Simulation summary

* AlCuNbNi in F-43m, #216, (110) surface plane, 8.5 Å film: PBEsol electron work function 4.70 eV
* AlTaY in P4/nmm, #129, (100) surface plane, 6.1 Å film: PBEsol electronic density of states near the Fermi level (within about 0.2 eV) 1.390 states/eV per atom
* Nb5Cr in Cmmm, (010) surface, 20.0 Å film: HSE12s (remark: doubtful: the k-mesh, or the interpolation on it, may be too coarse) electron work function 4.67 eV
* Co2GeLa2Si in P4mm, #99: r²SCAN+rVV10 net spin moment 0.17 Bohr magnetons per atom
* Co5V in Cmmm, #65: PBEsol (remark: doubtful) computed energy gap 0.00 eV
* C2PuW in Pnma, #62: r²SCAN-L electronic density of states near the Fermi level (within about 0.4 eV) 0.717 states/eV per atom, maximum local spin moment 3.889 μB
* Zr2BiO2 in I4/mmm, neutral Bi vacancy, 25-atom cell: r²SCAN (remark: doubtful: the result may have an error that comes from the set-up or the analysis) average nearest-neighbor outward relaxation at the defect site -0.036 Å
* Au3Cu4Rh in C2/m, #12, (100) surface plane, 4.0 Å film: PBEsol electron work function 5.17 eV
* TaWN in P3m1: MGGAC electronic density of states near the Fermi level (within about 0.4 eV) 0.609 states/eV per atom
* MnO4U in Imma, #74, Mn_U^× center, 24-atom cell: r²SCAN computed energy gap between occupied and unoccupied states 0.000 eV
* Ba2HfS4 in P21/m, neutral S vacancy (site 3 of 3), 28-atom cell: HSE06 computed largest eigenvalue gap in the neighborhood of the Fermi level 2.627 eV, computed energy gap between occupied and unoccupied states 1.026 eV
* CoPd2 in C2/m, (100) surface, 4.8 Å film: HSE06 (remark: doubtful: it includes the strain energy of another functional's geometry) surface energy γ 1.64 J m-2
* Au3Si2Sr in C2/m, #12: HSE06 electronic density of states near the Fermi level (within about 0.4 eV) 0.315 states/eV per atom
* Ca6O8Ti in Fm-3m, #225, Cu_i^× center, 30-atom cell: M06-SX (remark: doubtful: a missing or small moment may come from starting with too little spin, or none) computed largest eigenvalue gap in the neighborhood of the Fermi level 3.467 eV, computed energy gap between occupied and unoccupied states 0.000 eV, net μ_spin per cell 0.000 μB, maximum local spin moment 0.000 μB
* RhPS in P213: WC (remark: doubtful: it includes the strain energy of another functional's geometry) formation enthalpy -0.82 eV atom⁻¹
* FrTl3I4 in Cmmm, In substituting for Tl (site 1 of 2), 1 in 12: r²SCAN+rVV10 (remark: doubtful: it includes the strain energy of another functional's geometry) substitution energy E_sub 0.50 eV
* Hf3Zr2C3N2 in Cm, S substituting for C (site 1 of 3), 1 in 9: HSE06 electronic density of states near the Fermi level (within about 0.4 eV) 0.162 states/eV per atom
* Ti2AgAl3 in P3m1: PET-OMat-S (machine-learned potential) bulk modulus K 92 GPa
* In4GaAs5 in Cm, neutral Ga-on-In antisite (site 1 of 4), 30-atom cell, from the pure elements: LDA (remark: doubtful: it includes the strain energy of another functional's geometry) formation enthalpy 0.01 eV
* Pt4SSe6Te in P1, #1: HSE12 electronic density of states near the Fermi level (within about 0.4 eV) 0.103 states/eV per atom
* CCoZr in P-62m, #189, (10-10) surface plane, 20.6 Å film: r²SCAN+rVV10 surface energy γ 2.62 J m-2
* Ti2N (dititanium nitride) in P-3m1, #164, O_N center, 1 in 9: r²SCAN a 2.988 Å, cell parameter along the c axis 4.775 Å, average nearest-neighbor distance at the 6-coordinate dopant site 2.123 Å, volumetric strain based on volume per atom -0.260 %
* CsLaSTe in R3m, #160, (11-20) surface plane, 4.5 Å film: optB88-vdW E_vac − E_CBM 2.39 eV
* PdRh2Sb in I4/mmm, #139, Ni_Rh center, 1 in 16: r²SCAN+rVV10 substitution energy E_sub 0.24 eV
* FePt3 in P4/mmm, #123, Mg_Pt center (site 2 of 2), 1 in 24: PBEsol electronic density of states near the Fermi level (within about 0.4 eV) 0.897 states/eV per atom, net μ_spin per cell 0.022 μB, maximum local spin moment 3.282 μB
* InO2Sc in Ima2, #46: HSE06 computed energy gap 1.89 eV
* AgCuNiSn in Ama2, #40: r²SCAN electronic density of states near the Fermi level (within about 0.2 eV) 0.380 states/eV per atom
* Ge3Hf5 in P63/mcm, #193: HSE12 electronic density of states near the Fermi level (within about 0.4 eV) 0.332 states/eV per atom
* Al3Hf2Rh in R-3m, #166, Ni_Rh center, 1 in 4: HSE03 electronic density of states near the Fermi level (within about 0.4 eV) 0.586 states/eV per atom
* CoF6Pt in P-31c, #163: PBEsol+U G_H 27.89 GPa, Young's modulus E in the Hill approximation 71.75 GPa, elastic modulus C11 78.72 GPa, elastic modulus C12 34.74 GPa
* AlAs7Ga7Sb in R3m, #160, Al_i^× center, 48-atom cell, from the pure elements: r²SCAN formation enthalpy 2.46 eV
* O4SeTe in Ima2, #46: PBEsol formation enthalpy -0.95 eV atom⁻¹